DFT results

At the HSE06-D3(BJ)//r2SCAN+rVV10 level, the etch step (*NH)2(*O)SiF + CH3F(g) → (*NH)(*O)SiF2 + *NH(CH3) (CH3F breaking the Si-N back bond; NH in place of two of the site's O neighbours) on hydroxylated (101) surface of α-cristobalite SiO2 with 4.9 single silanol groups nm⁻² (cell area 1.63 nm²) (remark: r2SCAN+rVV10 missed its lab check on barriers; a lower path may exist) shows an activation energy from the adsorbed state of 3.30 eV, a ΔE_TS (relative to the separated reactants) of 2.83 eV and a reverse activation energy from an intermediate of 2.87 eV.
According to PBEsol (partly with r2SCAN force constants) + T-matrix and Boltzmann transport, Zn on Si's site in diamond cubic Si (Fd-3m) (neutral, 2 unpaired electrons, 1e20 defects/cm³) (remark: the same calculation in r2SCAN missed its lab check; leaves out scattering by the defect's spin or reorientation; rough, as its electronic state depends on the k-points) has a κ_L (300 K, defect mass perturbation only) of 93.2 W m-1 K-1 and a lattice thermal conductivity at 300 K with defect scattering from force-constant changes only of 71.7 W m-1 K-1.
According to LAK on r2SCAN geometries, an O atom (bonded to 3 In and 1 Ga; 2.86 Å from the defect) at an O vacancy holding one H (charge -1; as H on metal; the missing O was bonded to 3 In and 1 Ga; nearest metals In at 1.6 Å, In at 1.7 Å, In at 2.5 Å, In at 3.3 Å and In at 3.4 Å) in amorphous indium gallium zinc oxide with an atomic ratio of In:Ga:Zn = 4:1:1 (remark: such values missed their lab check; a learned potential made the glass; it may ionize in a larger cell; metals trap two of the electrons, and in HSE06 such forms are almost never as stable as charge +1) has a ¹⁷O NMR quadrupolar coupling parameter C_Q of 2.13 MHz.
According to scalar-relativistic ωB97M-V, a two-atom system of uncharged Ti and Rb in free space (zero of energy at infinitely separated atoms, lowest electronic state obtained) (remark: not checked against measurements) has a pair interaction energy at an interatomic distance of 0.6 Å of 813.6 eV, a pair interaction energy at an interatomic distance of 0.7 Å of 503.1 eV, a pair interaction energy at an interatomic distance of 0.8 Å of 318.6 eV, a pair interaction energy at an interatomic distance of 0.9 Å of 203.2 eV, a pair interaction energy at an interatomic distance of 1 Å of 132.9 eV and a pair interaction energy at an interatomic distance of 1.1 Å of 88.85 eV.
At the r2SCAN+rVV10 level, an inhibitor layer of bis(dimethylamino)dimethylsilane (bound by SiMe2(NMe2)2 + H* → SiC4H12N* + C2H7N) on Cu2O(100) with 5.6×10¹⁴ cm⁻² bridging OH (copper native oxide model) (surface cell area 1.43 nm², 0.7 molecules nm⁻²) shows a vdW surface coverage fraction of 0.30, a diameter of the largest gap in the layer of 8.7 Å and an average adsorbate height above the surface (to the top atom of each molecule) of 3.9 Å.
According to HSE06 (partly with r2SCAN force constants) + T-matrix and Boltzmann transport, the Ru(Ga) defect in wurtzite gallium nitride (charge state +1, free-carrier scattering neglected, defect concentration 1 × 10²⁰ cm⁻³, T = 300 K, RTA) (remark: the same calculation in r2SCAN missed its lab check on dopants that give free carriers; the defect's scattering is probably a little low; from a small supercell, whose images affect the defect strongly) has a phonon frequency at 50% cumulative lattice thermal conductivity of 2.2 THz and a phonon mean free path ℓ at which the normalised accumulated κ is 50% of 890 nm.
At the r²SCAN level, interstitial C solute at the Σ9 symmetric tilt grain boundary with boundary plane (221) and tilt axis [1-10] in the CsCl-type phase of NiAl (number of solute atoms per unit GB area = 4.06 nm⁻²) (remark: a lower structure may exist) shows a shortest C-Ni contact of 1.90 Å, a shortest C-Al contact of 2.00 Å, a carbon solute charge by Bader partitioning of -2.30 e and an increase in normal expansion over the pure, solute-free grain boundary of 0.09 Å.
According to RPBE//r2SCAN+rVV10, the reaction As (adatom) + Si (top layer) → As (top layer) + Si (adatom) (incorporation of an adatom) on clean Si(001) 2×1 (surface supercell of 2.36 nm²) (remark: not checked against measurements) has an energy change on incorporation (negative if favorable) of -0.32 eV.
According to r²SCAN, a Ga atom (bonded to 5 O; 3.94 Å from the defect) at an O vacancy holding one H (charge -1; as H on metal; the missing O was bonded to 2 In, 1 Ga and 1 Zn; nearest metals Ga at 1.8 Å, In at 1.9 Å, Zn at 2.6 Å, In at 3.0 Å and Ga at 3.6 Å) in amorphous indium gallium zinc oxide with an atomic ratio of In:Ga:Zn = 1:3:2 (remark: such values missed their lab check; a learned potential made the glass; it may ionize in a larger cell; metals trap two of the electrons, and in HSE06 such forms are almost never as stable as charge +1) has a ⁷¹Ga C_Q of 10.1 MHz and an electric field gradient asymmetry parameter of 0.78.
At the HSE06 on r2SCAN+rVV10 geometries level, a vacancy of Al at the 180° domain wall on (10-10) in wurtzite AlN (the zigzag inversion boundary IDB*, charge -3, one defect per 93 Å² of wall) (remark: not checked against measurements; uncorrected for its images' field, which can attract the wall) shows a binding energy between defect and domain wall, E_b > 0 for attraction of 0.637 eV and an absolute value of the defect energy difference between the two domains of 0.000 eV.
At the RPBE level, CSL Σ3 symmetric tilt grain boundary on (111), tilt axis [1-10], in fcc Ag (remark: not checked against measurements) shows a W_sep of 1.11 J/m^2.
According to transition-state theory with Eckart tunneling on PBE0-D3(BJ)//ωB97X-D3(BJ), TiI4 + N2H4 → Ti(NH2NH)I3 + HI (gas-phase protonolysis) (remark: the same calculation in ωB97M-V missed its lab check on rates; overstated, as the saddle lies below the reactants) has a log₁₀ of the rate coefficient in cm³ molecule⁻¹ s⁻¹ at 100 °C in the high-pressure limit of -10.7, a log₁₀ of the rate coefficient in cm³ molecule⁻¹ s⁻¹ at 200 °C in the high-pressure limit of -11.4, a log₁₀ of the rate coefficient in cm³ molecule⁻¹ s⁻¹ at 300 °C in the high-pressure limit of -11.9 and a log₁₀ of the rate coefficient in cm³ molecule⁻¹ s⁻¹ at 400 °C in the high-pressure limit of -12.2.
At the LAK on r2SCAN+rVV10 geometries level, niobium-doped 2H-WS2 (P63/mmc) at a doping concentration of 2.3×10²¹ cm⁻³ (12.5% of W sites) (layered bulk, periodic dopants (q = 0), undoped r2SCAN+rVV10 cell, w/o SOC) (remark: not checked against measurements) shows an average energy of the resonant Nb d level in the conduction band (VBM = 0) of 2.71 eV, a Nb d-band minimum in the conduction band (relative to E_V) of 2.25 eV, an upper edge of the niobium d resonance in the conduction band with respect to the valence-band maximum of 3.20 eV, a proportion of states occupied in the conduction-band Nb d level of 0.0 % and a Nb site-projected character of the CB-resonant Nb d state of 38 %.
At the rev-vdW-DF2 level, the Ru(CH3C(CH)C(CH2)CH3)(CO)3/Ru(10-11) adsorption system (remark: some starts fell apart, so it may be short-lived) shows a shortest ruthenium-ruthenium bond from adsorbate to surface of 2.71 Å, a minimum adsorbate–surface C–Ru distance of 2.04 Å, a minimum adsorbate–surface H–Ru distance of 1.98 Å, a minimum adsorbate–surface O–Ru distance of 2.26 Å, a longest Ru-C bond length in the adsorbate of 2.28 Å and a length of the C–H bond in the adsorbed state of 1.16 Å.
According to B3LYP-D4/C-PCM with no outer waters, the aqueous [Mn(C2H3N3)(H2O)5]²⁺ ion (octahedral, sextet, ligand bound by 1 ring N, protonated at ring N; ligand, in any protonation state: 1,2,4-triazole) has an O-H bond distance (most positive H) of 0.971 Å, a zero-point vibrational energy (ZPVE) of 476.3 kJ/mol and a ligancy of Mn of 6.
According to ωB97M(2)//PBE0-D3(BJ), the gas-phase reaction InH3 + H2S → InH2(SH) + H2 (remark: not checked against measurements; the barrier from the reactants' complex may be much higher) has an apparent enthalpy barrier of the single step at 298 K, relative to infinitely separated reactants of 37.7 kJ/mol.
At the PBEsol on r2SCAN+rVV10 geometries level, an unsupported 12-cation-layer slab model of the (10-10) surface of α-Al2O3 (corundum, R-3c) (indexing cell 4.8 Å × 4.8 Å × 13.0 Å, H2O uptake of 6 per 62 Å² per side) (remark: not checked against measurements) shows an energy relative to bulk corundum (α phase, R-3c) and isolated H2O at 0 K of -62.3 meV per cation.
According to HSE06 on r2SCAN geometries, an In atom (bonded to 6 O at 2.09 to 2.30 Å) in amorphous indium-zinc oxide (5:1 In:Zn) (defect-free, melt-quenched sample 1) (remark: such values missed their lab check, which had only other elements; a learned potential made the glass) has a nuclear quadrupole interaction constant C_Q(¹¹⁵In) of -196 MHz.
According to HSE, substitutional Mn on the W site in freestanding 2H-WS2 monolayer (remark: such sites, shapes and spins missed their lab check) has a spin magnetic moment per supercell, charge state -2 of 3 Bohr magnetons, a separation between the Mn atom and its closest neighbour, S, for q = -2 of 2.32 Å and a Bader charge of the Mn atom in charge state -2 of 1.20 e.
According to r2SCAN+rVV10, a surface O atom (bonded to Ga and Zn, and to Ga of the adsorbate; 0.6 Å below the adsorbate-free surface's top heavy atom) beside reacted GaMe3 (split into C2H6Ga (on O) and CH3 (on Ga)) on amorphous InGaZnO4 with 6.9 OH per nm² (coverage 0.86 per nm²) (remark: one small patch, and a learned potential made the glass; the surface is metastable, as it has a lower form; other products may be lower) has a length of the O–Ga bond of 1.85 Å, a length of the O–Zn bond of 1.92 Å and a distance from surface O to the bonded Ga atom of the adsorbate of 1.90 Å.
According to ωB97M-V//r2SCAN+rVV10, HfCl4 adsorbed on a full inhibitor layer of ethanethiol (bound by EtSH + OH* → C2H5S* + H2O; 3.3 per nm²) on amorphous HfO2 with 6.7 OH/nm² (supercell area of 1.19 nm²) (remark: not checked against measurements; includes a rearrangement of the surface; one patch of a glass that a learned potential made) has a molecular adsorption energy (negative if bound) of -1.62 eV.
At the r2SCAN+rVV10 level, the reaction B2H6 → B2H5* + H* on Cl-terminated Si0.5Ge0.5(100)-(2×1) (one Cl per dimer atom) (supercell area of 1.22 nm²) (remark: not checked against measurements; one random arrangement of the alloy) shows a reaction energy from the separated reactants to the adsorbed products of 0.64 eV.
At the rev-vdW-DF2 level, scission of SiH3CH3* into SiH2CH3* and H* on the (011) face of PtSi terminated by Si (axes b < a < c) shows a Si-H bond length in the transition state (breaking bond) of 1.71 Å, a rigid-slab imaginary frequency at the first-order saddle point, given as a positive number of 226 cm^-1, a q_Bader(ads) at the TS of -0.13 e and a change in forward activation energy on including zero-point energy of -0.04 eV.
At the HSE level, a near-interface interstitial H atom in the pseudomorphic Al0.25Ga0.75N-on-GaN(0001) stack (5.0 Å into the Al0.25Ga0.75N from interface 1, the Ga face, (0001), of GaN against Al0.25Ga0.75N, bonded to 1 Ga + 1 N at charge +1, bonded to 1 Al + 2 Ga at charge -1) (remark: one site in one model; this method missed its lab check) shows an effective correlation energy U for defect charge q = 0 of -1.71 eV.
At the PBEsol on r2SCAN+rVV10 geometries level, an unsupported 6-cation-layer (001) slab cleaved from ferroelectric o-ZrO2 (Pca21) (polar axis c, 1×2 cell, with 2 × (OH⁻ added on the positive face and H⁺ added on the negative face), doped with 1 Ge for Zr per 53 Å² cell, dopants in the middle layers) (remark: not checked against measurements) shows a Ge solution energy with rutile GeO2 as reactant and monoclinic ZrO2 as product of 0.668 eV per Ge.
At the HSE06 on r2SCAN geometries level, a Ga atom (neighbours O at 1.85, 1.87 and 1.89 Å; nearest metal Zn at 2.89 Å; 1.78 Å from the defect) with the most spin in its sphere at an O vacancy holding one H (charge 0; as H on metal; the missing O was bonded to 3 In and 1 Ga; nearest metals Zn at 1.7 Å, Ga at 1.8 Å, In at 2.5 Å, Zn at 2.9 Å and Zn at 3.5 Å) in amorphous indium gallium zinc oxide with an atomic ratio of In:Ga:Zn = 3:1:2 (remark: not checked against measurements; a learned potential made the glass; this method's Ga and In couplings were 30 to 70% too small in two measured radicals; the isotropic part lacks core polarization; this form is never the stable one in HSE06) shows an A_iso(⁶⁹Ga) of 1611 MHz, a principal value of A(⁶⁹Ga) with the smallest magnitude of 1545 MHz, a ⁶⁹Ga hyperfine principal value (intermediate in magnitude) of 1546 MHz and a ⁶⁹Ga hyperfine coupling A_zz (largest-magnitude principal value) of 1742 MHz.
At the B2GP-PLYP-D3(BJ)//ωB97X-D3(BJ) level, the gas-phase dissociative electron attachment e⁻ + GaH(NMe2)2 → Ga(NMe2)2⁻ + H (remark: not checked against measurements) shows a thermochemical threshold at 0 K of 1.85 eV.
At the RPBE level, a pseudomorphic Mo film on Ti(0001) (remark: the same calculation in r2SCAN+rVV10 missed its lab check on wetting; the slab's magnetism may be an artefact) shows a layer 1 addition energy per atom, relative to the equilibrium bulk metal (negative: wets) of 0.44 eV, an energy cost per atom of growing monolayer 2 from strain-free bulk metal of 0.16 eV, an energy cost per atom of growing monolayer 3 from strain-free bulk metal of 0.36 eV, a change in surface energy on adding the first monolayer, relative to the bulk metal of 0.93 J/m^2, a −E_ads per atom for the first monolayer, relative to free atoms (positive = bound) of 5.21 eV and a burial energy per atom of the first monolayer, below the substrate's top layer of -0.44 eV.
At the PBEsol on HSE06 geometries level, the V(Zn)–Al(Zn) center in wurtzite zinc oxide (P63mc, No. 186) (charge +1, spin 1, about Cs symmetry, nucleus: O with 3 Zn at 2.00 to 2.01 Å, with the most spin, mean of 2 alike) shows an isotropic hyperfine interaction with the oxygen-17 nucleus of -8.72 MHz, a ¹⁷O dipolar hyperfine coupling T (A∥ = a_iso + 2T) of -28.2 MHz, a ¹⁷O quadrupolar coupling constant C_Q of -2.98 MHz and a spin density integrated over the atom's Voronoi cell of 0.423 electrons.
According to transition-state theory on r2SCAN+rVV10 (no better than guessing on published processes), the initial uptake of tricarbonyl(trimethylenemethane)ruthenium after the inhibitor aniline (100 Pa; a full layer wherever it stays) on bare Ru(0001) versus amorphous SiO2 with 4.1 F per nm² (precursor at 10 Pa) (remark: this method missed its lab check on sticking probabilities; first steps on ideal surfaces, not a film's selectivity; one patch of a glass that a learned potential made; the slab has a lower form; this approach missed its lab check on selectivity; uptake on Ru(0001) may be too high; uptake on fluorinated SiO2 may be too low) has a log10 of the uptake rate on Ru(0001) over that on fluorinated SiO2 (150 °C) of 21.4, a log10 of the uptake rate on Ru(0001) over that on fluorinated SiO2 (250 °C) of 18.0 and a log10 of the uptake rate on Ru(0001) over that on fluorinated SiO2 (350 °C) of 15.7.
According to r2SCAN+rVV10, a short-circuited MIM structure (insulator: wurtzite GaN(0001), electrodes: MoSi2(110)) (8 cation planes thick, tetragonal MoSi2 strained to fit the film, single domain) (remark: not checked against measurements) has a lower principal misfit strain in the electrode fitted to the film (+ tensile, − compressive) of 5.5 % and a maximum principal strain of the electrode matched to the film (tensile positive) of 5.8 %.
According to ωB97M(2)//PBE0-D3(BJ), the gas-phase reaction MoI3 + SiH4 → MoHI2 + SiH3I (remark: not checked against measurements; the saddle lies below the separated products; oxidative addition wasn't searched) has an apparent enthalpy barrier of the single step at 298 K, relative to infinitely separated reactants of 46.9 kJ/mol.